1. TaWS₄ (P-3m1): PBE+D3(BJ) density of states within about 0.4 eV of the Fermi energy 0.319 states/eV per atom